Calculated properties

compound & space group & system & theory & result & measured \\
\hline
Cu4Hf3O8 & R-3m & - & r2SCAN & theoretical density 7.30 g/cm^3; decomposition energy ΔE$_d$ (compound minus competing phases) 194 meV atom⁻¹; atomisation energy per atom 6.12 eV per atom & - \\
W6MoReSi16 & Pmma & - & r2SCAN & theoretical density 9.51 g/cm^3; decomposition energy ΔE$_d$ (compound minus competing phases) 16 meV atom⁻¹; atomisation energy per atom 5.98 eV per atom; density of states at the Fermi level 0.14 per eV per atom & - \\
ZrTe$_2$O$_8$ & C2/c, #15 & - & r2SCAN & theoretical density 5.45 g/cm^3; decomposition energy ΔE$_d$ (compound minus competing phases) 27 meV atom⁻¹; atomisation energy per atom 4.69 eV per atom & - \\
MgSiTe3 & P-1 & - & PBEsol & theoretical density 5.17 g/cm^3; decomposition energy ΔE$_d$ (compound minus competing phases) 71 meV atom⁻¹; density of states at the Fermi level 0.71 per eV per atom & - \\
ZrTe2 & P-3m1 & - & vdW-DF-cx & theoretical density 6.65 g/cm^3; decomposition energy ΔE$_d$ (compound minus competing phases) -44 meV atom⁻¹; density of states at the Fermi level 0.35 per eV per atom & density 6.38 g/cm³ \\
FeTiN$_2$ & Pnma, #62 & - & r2SCAN & theoretical density 5.03 g/cm^3; decomposition energy ΔE$_d$ (compound minus competing phases) 53 meV atom⁻¹; atomisation energy per atom 5.74 eV per atom; density of states at the Fermi level 0.10 per eV per atom & - \\
V$_7$SiO$_{20}$ & P1, #1 & no spin & r2SCAN+U & theoretical density 3.05 g/cm^3 & - \\
ReAlGe & I4mm, #107 & - & r2SCAN & theoretical density 11.12 g/cm^3; decomposition energy ΔE$_d$ (compound minus competing phases) -23 meV atom⁻¹; atomisation energy per atom 5.27 eV per atom & - \\
Tl$_2$Zr$_4$Te$_5$ & P3m1, #156 & no spin & r2SCAN+rVV10 & theoretical density 8.04 g/cm^3; atomisation energy per atom 4.59 eV per atom; density of states at the Fermi level 0.448 per eV per atom & - \\
Pb$_2$Sc$_7$N$_6$ & P$\bar{6}$m2, #187 & - & r2SCAN+rVV10 & theoretical density 6.37 g/cm^3; decomposition energy ΔE$_d$ (compound minus competing phases) 26 meV atom⁻¹; atomisation energy per atom 6.15 eV per atom; density of states at the Fermi level 0.25 per eV per atom & - \\
TlY$_3$O$_6$ & R$\bar{3}$, #148 & - & r2SCAN & theoretical density 6.28 g/cm^3; decomposition energy ΔE$_d$ (compound minus competing phases) 31 meV atom⁻¹; atomisation energy per atom 6.20 eV per atom & - \\
GeSb$_7$Te$_4$ & P$\bar{3}$m1, #164 & - & r2SCAN+rVV10 & theoretical density 6.75 g/cm^3; decomposition energy ΔE$_d$ (compound minus competing phases) 90 meV atom⁻¹; atomisation energy per atom 2.79 eV per atom; density of states at the Fermi level 0.55 per eV per atom & - \\
Sr$_5$Ta$_6$O$_{20}$ & P$\bar{1}$, #2 & - & r2SCAN+rVV10 & theoretical density 7.18 g/cm^3; decomposition energy ΔE$_d$ (compound minus competing phases) 14 meV atom⁻¹; atomisation energy per atom 7.12 eV per atom & - \\
IrOsSbTeS$_2$ & P2$_1$, #4 & no spin & r2SCAN+rVV10 & theoretical density 10.44 g/cm^3; atomisation energy per atom 4.97 eV per atom & - \\
Cu$_2$V$_2$O$_7$ & P$\bar{1}$, #2 & - & r2SCAN+U & theoretical density 4.22 g/cm^3; decomposition energy ΔE$_d$ (compound minus competing phases) 6 meV atom⁻¹ & Cu2V2O7 (β (ziesite), C2/c): density 3.869 g/cm³ (calculated from X-ray cell) \\
thiospinel CuIr$_2$S$_4$ & - & - & r2SCAN+rVV10 & theoretical density 8.09 g/cm^3; decomposition energy ΔE$_d$ (compound minus competing phases) -15 meV atom⁻¹; atomisation energy per atom 5.01 eV per atom; density of states at the Fermi level 0.54 per eV per atom & density 7.84 g/cm³ (cuproiridisite) \\
AgCdAsS$_3$ & P4$_3$22, #95 & - & r2SCAN & theoretical density 5.13 g/cm^3; decomposition energy ΔE$_d$ (compound minus competing phases) 17 meV atom⁻¹; atomisation energy per atom 2.98 eV per atom & - \\
Pt$_7$In$_{16}$ & Fm$\bar{3}$m, #225 & no spin & r2SCAN & theoretical density 10.26 g/cm^3; atomisation energy per atom 3.94 eV per atom; density of states at the Fermi level 0.389 per eV per atom & - \\
TiW$_2$O$_5$(PO$_4$)$_2$ & P2$_1$, #4 & - & r2SCAN+U & theoretical density 4.67 g/cm^3; decomposition energy ΔE$_d$ (compound minus competing phases) 62 meV atom⁻¹ & - \\
LaMoB$_4$ & Pbam, #55 & - & r2SCAN & theoretical density 6.64 g/cm^3; decomposition energy ΔE$_d$ (compound minus competing phases) 43 meV atom⁻¹; atomisation energy per atom 6.24 eV per atom & - \\
Ta$_{15}$C$_{14}$ & Immm, #71 & - & r2SCAN & theoretical density 14.46 g/cm^3; decomposition energy ΔE$_d$ (compound minus competing phases) 11 meV atom⁻¹; atomisation energy per atom 8.48 eV per atom; density of states at the Fermi level 0.31 per eV per atom & - \\
Tl$_2$Ti$_5$O$_{11}$ & P2$_1$/m, #11 & - & r2SCAN+U+rVV10 & theoretical density 4.46 g/cm^3; decomposition energy ΔE$_d$ (compound minus competing phases) 49 meV atom⁻¹ & - \\
ZrTa$_2$SnC$_2$ & P$\bar{6}$m2, #187 & - & r2SCAN & theoretical density 10.84 g/cm^3; decomposition energy ΔE$_d$ (compound minus competing phases) 41 meV atom⁻¹; atomisation energy per atom 7.35 eV per atom; density of states at the Fermi level 0.38 per eV per atom & - \\
La$_4$Rh$_3$ & I$\bar{4}$3d, #220 & - & r2SCAN & theoretical density 7.90 g/cm^3; atomisation energy per atom 5.31 eV per atom; density of states at the Fermi level 0.73 per eV per atom & - \\
Li$_4$Ni$_5$O$_{12}$ & C2/c, #15 & - & r2SCAN+U & theoretical density 4.50 g/cm^3; decomposition energy ΔE$_d$ (compound minus competing phases) 44 meV atom⁻¹ & - \\
TiTa2N5 & Cmcm & - & r2SCAN & theoretical density 7.98 g/cm^3; decomposition energy ΔE$_d$ (compound minus competing phases) 240 meV atom⁻¹; atomisation energy per atom 6.67 eV per atom; density of states at the Fermi level 0.44 per eV per atom & - \\
Hf$_2$TaBi & P4/nmm, #129 & - & r2SCAN & theoretical density 13.07 g/cm^3; decomposition energy ΔE$_d$ (compound minus competing phases) 137 meV atom⁻¹; atomisation energy per atom 5.77 eV per atom; density of states at the Fermi level 0.76 per eV per atom & - \\
SrZr$_3$Sb$_4$ & Fmmm, #69 & - & r2SCAN & theoretical density 6.52 g/cm^3; decomposition energy ΔE$_d$ (compound minus competing phases) 75 meV atom⁻¹; atomisation energy per atom 4.47 eV per atom; density of states at the Fermi level 0.33 per eV per atom & - \\
Ta$_8$Nb$_3$Ge$_3$C$_6$As$_3$ & C2/m, #12 & - & r2SCAN & theoretical density 11.36 g/cm^3; decomposition energy ΔE$_d$ (compound minus competing phases) 85 meV atom⁻¹; atomisation energy per atom 7.00 eV per atom; density of states at the Fermi level 0.33 per eV per atom & - \\
UZrC2 & R-3m & - & r2SCAN & theoretical density 10.18 g/cm^3; atomisation energy per atom 7.20 eV per atom & - \\
Y12RuGe8Si3 & Amm2 & - & r2SCAN & theoretical density 5.62 g/cm^3; decomposition energy ΔE$_d$ (compound minus competing phases) 80 meV atom⁻¹; atomisation energy per atom 5.10 eV per atom; density of states at the Fermi level 0.56 per eV per atom & - \\
Y3RhSn2 & Pnma & - & r2SCAN & theoretical density 6.43 g/cm^3; decomposition energy ΔE$_d$ (compound minus competing phases) -2 meV atom⁻¹; atomisation energy per atom 4.96 eV per atom; density of states at the Fermi level 0.40 per eV per atom & - \\